First-principles data

r²SCAN run on scheelite-type lutetium orthovanadate (I41/a, no. 88), substitutional Sr impurity at the vanadium site, substitution level 1/8 finished: net magnetic moment of the simulation cell (spin only) = 3 μ_B, maximum local spin moment = 0.511 μ_B
TASK run on Rh2O3(II)-type Fe2O3 (Pbcn), Sn substituting for Fe, 1 in 16 finished: net magnetic moment of the simulation cell (spin only) = 74 μ_B, maximum local spin moment = 4.260 μ_B
r²SCAN run on NiPt9Sc2 (P4/mmm, no. 123), substitutional Co impurity at the Pt site (site 1 of 4), substitution level 1/18 (remark: doubtful) finished: net magnetic moment of the simulation cell (spin only) = 6.313 μ_B
PBEsol+SOC run on wurtzite magnesium selenide (P63mc, no. 186), substitutional Hf impurity at the Mg site, substitution level 1/24 (remark: doubtful: the moment doesn't fit the electron count, so bands are partly filled on this k-mesh) finished: net magnetic moment of the simulation cell (spin only) = 1.702 μ_B, maximum local spin moment = 0.939 μ_B, maximum absolute local orbital moment = 0.303 μ_B
TASK run on Ti2HfO6 (P1, no. 1), neutral Li interstitial defect, 36 atoms/cell finished: net magnetic moment of the simulation cell (spin only) = 1 μ_B, maximum local spin moment = 0.752 μ_B
r²SCAN run on barium zirconate (BaZrO3) (I4/mcm, no. 140), substitutional Ta impurity at the Zr site, substitution level 1/8 (remark: doubtful) finished: net magnetic moment of the simulation cell (spin only) = 0.258 μ_B, maximum local spin moment = 0.040 μ_B
BEEF-vdW run on Al8CoRu7 (Cmmm, no. 65), substitutional Fe impurity at the Ru site (site 1 of 4), substitution level 1/14 (remark: doubtful) finished: net magnetic moment of the simulation cell (spin only) = 2.286 μ_B
LDA run on strontium dialuminate (SrAl4O7) (C2/c, no. 15), substitutional Se impurity at the Al site (site 1 of 2), substitution level 1/8 finished: net magnetic moment of the simulation cell (spin only) = 1.001 μ_B, maximum local spin moment = 0.370 μ_B
PBEsol run on GaIn5P4As2 (P3m1, no. 156), neutral antisite As on the In sublattice (site 5 of 5), 36 atoms/cell (remark: doubtful) finished: net magnetic moment of the simulation cell (spin only) = 0.222 μ_B, maximum local spin moment = 0.021 μ_B
r²SCAN run on sodium metathioborate (NaBS2) (R-3c, no. 167), substitutional Sb impurity at the S site (2-fold site), substitution level 1/24 finished: net magnetic moment of the simulation cell (spin only) = 1 μ_B, maximum local spin moment = 0.188 μ_B
HSE06+D3(BJ) run on ordered InSe0.75S0.25 (P63mc, no. 186), substitutional As impurity at the Se site (site 3 of 3), substitution level 1/18 (remark: doubtful) finished: net magnetic moment of the simulation cell (spin only) = 1 μ_B
HSE06 run on chromium(III) selenide (Cr2Se3) (P-31c, no. 163), substitutional Ni impurity at the Cr site (site 2 of 3), substitution level 1/16 (remark: doubtful) finished: net magnetic moment of the simulation cell (spin only) = 42.25 μ_B, maximum local spin moment = 3.162 μ_B
PBEsol run on Ni2Mo3O8 (P63mc), Nb substituting for Mo, 1 in 6 (remark: doubtful: the moment doesn't fit the electron count, so bands are partly filled on this k-mesh) finished: net magnetic moment of the simulation cell (spin only) = 6.888 μ_B, maximum local spin moment = 1.447 μ_B
r²SCAN+rVV10 run on RbTe (P-62m, no. 189), substitutional P impurity at the Te site (site 2 of 2), substitution level 1/18 (remark: doubtful: the moment doesn't fit the electron count, so bands are partly filled on this k-mesh) finished: net magnetic moment of the simulation cell (spin only) = 2 μ_B, maximum local spin moment = 0.704 μ_B
r²SCAN run on Cd2MgS3 (Cm, no. 8), neutral Cd monovacancy (site 4 of 4), 36 atoms/cell finished: net magnetic moment of the simulation cell (spin only) = 2 μ_B, maximum local spin moment = 0.281 μ_B
LDA run on zinc telluride (ZnTe), substitutional Re impurity at the Zn site, substitution level 1/16 finished: net magnetic moment of the simulation cell (spin only) = 0.999 μ_B, maximum local spin moment = 0.629 μ_B
r²SCAN run on Ti3GeO8 (P-4m2), neutral Ge vacancy, 48-atom cell finished: net magnetic moment of the simulation cell (spin only) = 4 μ_B, maximum local spin moment = 0.776 μ_B
rVV10 run on In6TeS2Se3 (P3m1), P substituting for S (site 1 of 2), 25% P (remark: doubtful) finished: net magnetic moment of the simulation cell (spin only) = 0.163 μ_B, maximum local spin moment = 0.052 μ_B
PBEsol run on ordered Cd0.25Hg0.75Se0.75Te0.25 (R3m, no. 160), substitutional As impurity at the Te site, substitution level 1/4 (remark: doubtful) finished: net magnetic moment of the simulation cell (spin only) = 0.211 μ_B, maximum local spin moment = 0.025 μ_B
BEEF-vdW run on SnTaHfSe6 (P3m1, no. 156), substitutional vanadium impurity at the Ta site, substitution level 1/4 finished: net magnetic moment of the simulation cell (spin only) = 2.724 μ_B, maximum local spin moment = 1.953 μ_B
PBEsol run on BaZnOS (P3m1), N substituting for O, 1 in 9 finished: net magnetic moment of the simulation cell (spin only) = 1 μ_B, maximum local spin moment = 0.521 μ_B
PBEsol run on Ba7Sb4O (C2/m, no. 12), neutral Sb monovacancy (7-fold site), 36 atoms/cell (remark: doubtful) finished: net magnetic moment of the simulation cell (spin only) = 0.000 μ_B, maximum local spin moment = 0.000 μ_B
BEEF-vdW run on rock-salt barium oxide, substitutional Si impurity at the O site, substitution level 1/27 finished: net magnetic moment of the simulation cell (spin only) = 1.998 μ_B, maximum local spin moment = 0.456 μ_B
rVV10 run on cinnabar (mercury sulfide) (P3221, no. 154), substitutional Ir impurity at the Hg site, substitution level 1/12 finished: net magnetic moment of the simulation cell (spin only) = 1 μ_B, maximum local spin moment = 0.416 μ_B
r²SCAN run on stannite-type ZnCu2GeTe4, substitutional Zr impurity at the Zn site, substitution level 1/4 (remark: doubtful) finished: net magnetic moment of the simulation cell (spin only) = 0.461 μ_B, maximum local spin moment = 0.237 μ_B
PBEsol run on MnCd2SbO6 (C2/m, no. 12), substitutional Bi impurity at the Cd site, substitution level 1/8 (remark: not the ground state) finished: net magnetic moment of the simulation cell (spin only) = 17 μ_B, maximum local spin moment = 3.554 μ_B
r²SCAN run on Ir5VSc2B2 (P4/mbm, no. 127), substitutional Ru impurity at the Ir site (4-fold site), substitution level 1/20 (remark: doubtful) finished: net magnetic moment of the simulation cell (spin only) = 6.401 μ_B
vdW-DF-cx run on AlIn6N7 (R3m, no. 160), substitutional Ge impurity at the N site (site 5 of 7), 14.3% Ge doping (remark: doubtful) finished: net magnetic moment of the simulation cell (spin only) = 0.156 μ_B, maximum local spin moment = 0.096 μ_B
PBEsol run on magnesium orthovanadate (Mg3V2O8) (Cmce, no. 64), substitutional Cr impurity at the Mg site (site 1 of 2), substitution level 1/6 finished: net magnetic moment of the simulation cell (spin only) = 4 μ_B
PBEsol+D3(BJ) run on AlGa6P5As2 (Cm, no. 8), neutral As monovacancy (site 2 of 2), 42 atoms/cell finished: net magnetic moment of the simulation cell (spin only) = 0.995 μ_B, maximum local spin moment = 0.138 μ_B
r²SCAN run on gadolinium niobate (GdNbO4) (C2/c, no. 15), substitutional Re impurity at the Nb site, 12.5% Re doping finished: net magnetic moment of the simulation cell (spin only) = 58 μ_B, maximum local spin moment = 6.757 μ_B
r²SCAN run on chalcopyrite silver indium selenide (I-42d, no. 122), substitutional Nb impurity at the In site, substitution level 1/8 finished: net magnetic moment of the simulation cell (spin only) = 1.926 μ_B, maximum local spin moment = 1.259 μ_B